* LiNaMoSe4 (lithium sodium molybdenum selenide) (space group I-4, no. 82): DFT (PBEsol) (remark: without LO-TO splitting) highest phonon wavenumber at q = 0 (without LO–TO splitting) 349 cm⁻¹
* SiS2 (space group Pna21, no. 33): DFT (PBEsol) static relative permittivity 8
* SnPtGe (tin platinum germanide) (space group F-43m, no. 216), using the SnCoGe cell parameters: HISS N(E) within ~0.2 eV of EF 0.268 states/eV per atom, average electron speed at the Fermi level 8.406 10⁵ m/s
* Cd3Zn3S2Se4 (space group P3m1, no. 156), under uniaxial strain of +1.6% in the [1-100] direction: hybrid DFT (HSE06) cell parameter a 4.155 Å, unit cell dimension c 20.31 Å, crystal density 5.051 g/cm³, average distance from each atom to its closest neighbor 2.483 Å, shortest Cd–neighbor distance in the first coordination shell 2.535 Å, distance from cadmium to the furthest atom in its first coordination sphere 2.658 Å
* Hg4S3Se (space group R3m, no. 160): DFT (r2SCAN) ΔEf -0.2 eV atom⁻¹
* LaLu3O4F4 (space group Imm2, no. 44): DFT (r2SCAN) volume per atom 14 Å^3/atom
* intermetallic LaCuAl2Ga (space group I4mm, no. 107), biaxially strained by -1.5% in the (001) plane: MACE-MPA-0 (machine-learned potential) volume per atom 19 Å^3/atom
* LaRuP (lanthanum ruthenium phosphide) (space group P4/nmm, no. 129): DFT (PBEsol) softest optical mode frequency at q = 0 (negative if unstable) 104.1 cm⁻¹
* Sn4Te3Se (space group C2): DFT (r2SCAN) (remark: without LO-TO splitting) highest phonon wavenumber at q = 0 (without LO–TO splitting) 123 cm⁻¹
* SbNS2Cl6 (space group Immm, no. 71), at a pressure of 1.5 GPa: HSE06+D3 (remark: without LO-TO splitting) highest phonon wavenumber at q = 0 (without LO–TO splitting) 1587 cm⁻¹
* InGaAlAs3 (indium gallium aluminum arsenide) (space group P3m1, no. 156), under uniaxial strain of +3% in the [0001] direction: DFT (r2SCAN) mean strain normal to the load axis -0.571 %
* RbNbS3 (rubidium niobium sulfide) (space group Amm2, no. 38): DFT (PBEsol) compression modulus 42 GPa
* Sn2S3 (tin sulfide) (space group C2/m, no. 12): HSE06+D3(BJ) N(E) within ~0.4 eV of EF 0.224 states/eV per atom
* ScAl3N4 (scandium aluminum nitride) (space group P3m1, no. 156), biaxially strained by -0.5% in the (0001) plane: DFT (r2SCAN) (remark: without LO-TO splitting) highest phonon wavenumber at q = 0 (without LO–TO splitting) 830 cm⁻¹
* Cd2Cu4S3Se3 (space group P3m1, no. 156): PET-MAD-S 1.6 (machine-learned potential) ΔEf -0.3 eV atom⁻¹
* Ga2Te3 (gallium telluride) (space group I41md, no. 109): hybrid DFT (HSE06) computed bandgap 1.7 eV; vs measured: Ga2Te3 (sphalerite type, F-43m): band gap 1.1 eV
* intermetallic Fe4CoSn (space group P4/mmm, no. 123): DFT (PBEsol) N(E) within ~0.4 eV of EF 0.924 states/eV per atom, electron spin polarization in an energy window around EF -12.93 %, Γ-point frequency of the computational cell's topmost phonon branch 305.8 cm⁻¹, maximum local spin moment 2.637 μ_B
* Cd2HgSeTe2 (space group Cm): hybrid DFT (HSE06) (remark: without LO-TO splitting) highest phonon wavenumber at q = 0 (without LO–TO splitting) 172 cm⁻¹
* intermetallic Cr3ReFe2Al2 (space group Fmmm, no. 69): SevenNet-0 (machine-learned potential) Debye temperature from elastic constants 446.9 K
* In5B2Sb3As4 (space group R3m, no. 160): PET-OMAD-S (machine-learned potential) ΔEf 0.2 eV atom⁻¹
* Mg4S3O5 (space group R3): DFT (PBEsol) (remark: doubtful) directionally averaged hole effective mass (harmonic mean) 2.099 m₀
* Re9C2N (space group P-62m): PET-OMAD-S (machine-learned potential) VRH shear modulus G 213.8 GPa, polycrystalline Young's modulus (Hill) 541.4 GPa, Γ-point frequency of the computational cell's topmost phonon branch 678.6 cm⁻¹, ΔE_mix vs. P-6m2 Re3N and P-6m2 Re3C -12.11 meV per atom, ν_VRH 0.266, polycrystalline longitudinal sound velocity 5.863 km s⁻¹
* intermetallic Sr2PdZn (space group R3m, no. 160): DFT (r2SCAN) ΔEf -0.5 eV atom⁻¹
* antiperovskite Sc3InN: PET-OMat-S (machine-learned potential) softest optical mode frequency at q = 0 (negative if unstable) 146.8 cm⁻¹
* intermetallic Pt8Ag (space group I4/mmm, no. 139), using the Pt8Cu cell parameters: DFT (PBEsol) N(E) within ~0.2 eV of EF 1.416 states/eV per atom
* V2Sn3S7Se3 (space group P3m1, no. 156): DFT-LDA N(E) within ~0.4 eV of EF 0.419 states/eV per atom, electron spin polarization in an energy window around EF 67.63 %, maximum local spin moment 1.133 μ_B
* Ba4SrAu2S7O (space group Cm), +3% biaxial strain in the (100) plane: DFT (r2SCAN) volume per atom 27 Å^3/atom
* intermetallic Pd3In (space group Pm-3m, no. 221), under uniaxial strain of -1% in the [001] direction: PET-OMAD-S (machine-learned potential) strain energy 0.306 meV per atom, longitudinal stress in uniaxial tension (+) or compression (−) -0.583 GPa
* ScHfV2P2 (space group I4mm): PET-OMAD-S (machine-learned potential) softest optical mode frequency at q = 0 (negative if unstable) 141.5 cm⁻¹
* columbite MgNb2O6: r²SCAN+D3(BJ) mean high-frequency relative permittivity 4.557, mean long-wavelength refractive index 2.135
* Cd2SiTe4 (space group I-42m, no. 121), using the Mg2SiTe4 cell parameters: DFT (PBEsol) computed smallest valence-to-conduction band gap at the same k-point 1.557 eV
* SrAlF6 (strontium aluminum fluoride) (space group Fm-3m, no. 225), using the CaAlF6 cell parameters: DFT (PBEsol) N(E) within ~0.2 eV of EF 1.464 states/eV per atom